PbSn in Cm by DFT-PBEsol => E_form 0.2 eV/atom
Ba4Zn2BiSb3 in Cm by PET-OMAD-S (machine-learned potential) => E_form -0.8 eV/atom
Sn2GeSi2CN8 in Pm by PBE+D3 (remark: doubtful: it includes the strain energy of another functional's geometry) => E_form 0.0 eV/atom
AuCoNi2Sn4 in P2/m by DFT-PBEsol => E_form -0.2 eV/atom
TiNiSi2 in Pmn2_1 by vdW-DF2 (remark: doubtful: it includes the strain energy of another functional's geometry) => E_form -0.2 eV/atom
MnTe2 in Pa-3 by PET-OMat-S (machine-learned potential) => E_form -0.2 eV/atom [experiment: formation enthalpy = -125.6 kJ/mol]
TaNi3 in Pmmn by DFT-PBEsol => E_form -0.4 eV/atom
B12GeC2 in Cm by LAK (remark: doubtful: it includes the strain energy of another functional's geometry) => E_form -0.1 eV/atom
PdAl2 in Fm-3m by DFT-PBEsol (remark: doubtful: it includes the strain energy of another functional's geometry) => E_form -0.6 eV/atom
CaSc2Te2Se2 in P2/m by DFT-PBEsol => E_form -1.6 eV/atom
LaGaO3 in I4/mcm by LAK (remark: doubtful: it includes the strain energy of another functional's geometry) => E_form -3.0 eV/atom
Ga4C in R-3m by DFT-PBEsol (remark: doubtful: it includes the strain energy of another functional's geometry) => E_form 0.3 eV/atom
rock-salt ZrN in Fm-3m by DFT (r2SCAN) => E_form -1.9 eV/atom [experiment: formation enthalpy = -365.3 kJ/mol, or -1.893 eV/atom (fcc metal lattice, 298 K)]
BiSbSe2Te in C2/m, 2D slab, 1L by PBE+D3(BJ) => E_form -0.2 eV/atom
CoNi3Si4 in Pm by DFT-PBE (remark: doubtful: it includes the strain energy of another functional's geometry) => E_form -0.5 eV/atom
TaNiAl2 in I-4m2 by vdW-DF2 (remark: doubtful: it includes the strain energy of another functional's geometry) => E_form -0.2 eV/atom
Ti2MoAl in Fm-3m by DFT-PBEsol => E_form -0.3 eV/atom
InGaAlSb3 in P3m1 by revTPSS (remark: doubtful: it includes the strain energy of another functional's geometry) => E_form -0.1 eV/atom
ordered InAl0.5Ga0.5O3 in Cm by DFT-PBEsol => E_form -2.1 eV/atom
ordered BaSi1.25Ge0.75 in C2 by DFT-PBE (remark: doubtful: it includes the strain energy of another functional's geometry) => E_form -0.4 eV/atom
In4Ga2AsP2Sb3 in P1 by PET-MAD-S 1.6 (machine-learned potential) => E_form -0.3 eV/atom
portlandite CaH2O2, 2D slab, 1L by vdW-DF-cx => E_form -1.9 eV/atom
PbSnTe3 in R3m by PET-OMAD-S (machine-learned potential) => E_form -0.2 eV/atom
SnPtS2Se2 in P2/m, 2D slab, 1L by PET-OMat-S+D3(BJ) (machine-learned potential) => E_form -0.4 eV/atom
ordered Ga0.5Al0.5N in P3m1 by DFT (r2SCAN) (remark: doubtful: it includes the strain energy of another functional's geometry) => E_form -1.1 eV/atom
ordered Zn0.25Cd0.75Te in P-43m by WC (remark: doubtful: it includes the strain energy of another functional's geometry) => E_form -0.4 eV/atom
HfTaS2Te2 in P2/m, 2D slab, 1L by DFT-PBE (remark: doubtful: it includes the strain energy of another functional's geometry) => E_form -0.9 eV/atom
paraelectric CsH2PO4 by DFT (r2SCAN) (remark: doubtful: it includes the strain energy of another functional's geometry) => E_form -2.0 eV/atom [experiment: formation enthalpy = -374 kcal/mol (298 K)]
Cd3HgTe4 in Cm by DFT-PBEsol => E_form -0.3 eV/atom
Fe3Pt6Ni2Ag in C2/m by MACE-MPA-0 (machine-learned potential) => E_form -0.1 eV/atom
SrSnS3 in Pnma by DFT-PBEsol => E_form -1.2 eV/atom
ordered GeS0.5Se0.5 in P2_1/m by DFT (LDA) => E_form -0.3 eV/atom